Simulation summary

Crystal, Symmetry, Functional, Result
Al(HF2)F2, C2/m, HSE06, calculated band-gap energy 10.16 eV
CaTi2O5, P-1, r²SCAN, density 3.94 g/cm^3; cohesion energy 6.46 eV per atom
sodium copper trifluoride, Pnma, r²SCAN, density 4.13 g/cm^3; E_hull (compound itself excluded from the hull) -6 meV atom⁻¹
Li2PtSb, F-43m, r²SCAN, density 8.75 g/cm^3; E_hull (compound itself excluded from the hull) -20 meV atom⁻¹; cohesion energy 3.58 eV per atom; DOS at EF 0.30 per eV per atom